Simulation summary

* the reaction Ru(CO)5(g) + 6 Al(C2H5)3(g) → RuAl6(s) + 9 C2H4(g) + 9 C2H6(g) + 5 CO(g): optB88-vdW//rev-vdW-DF2 (remark: this method missed its lab check, putting depositions too far uphill) electronic reaction energy 3.06 eV, reaction free energy with each gas at 1 bar (200 °C) -7.16 eV, reaction free energy with each gas at 1 bar (300 °C) -9.14 eV, reaction free energy with each gas at 1 bar (400 °C) -11.07 eV
* Si2=N• dangling bond near the Si2N2O/Si(001) interface, 0.9 Å into the amorphous Si2N2O from interface 1, total charge 0, reaction: N-H → bare N + H in a nearby bond: HSE06 (remark: one path at one site in one model; the atom ends bonded to another, not bare; the bonds that change differ from those named; not checked against measurements) reverse barrier 2.06 eV, reaction energy (final less initial state) 0.55 eV
* TiAl3 in No. 139, In in solid solution, element-rich limits at μ_i = μ_i(pure element) or where a vacancy formation energy reaches zero, other compounds neglected: PBEsol on r²SCAN geometries (remark: the same calculation in r2SCAN missed its lab check; this route is in doubt) equilibrium activation energy of diffusion by Al vacancies, from its most stable site (Ti-rich) 2.62 eV, equilibrium activation energy of diffusion by Al vacancies, from its most stable site (Al-rich) 3.16 eV
* CFO adsorbed on Cu(111): optB88-vdW//rev-vdW-DF2 (remark: the same calculation in rev-vdW-DF2 missed its lab check) formation energy (against H2O(g), CH4(g), HF(g) and H2(g)) 2.31 eV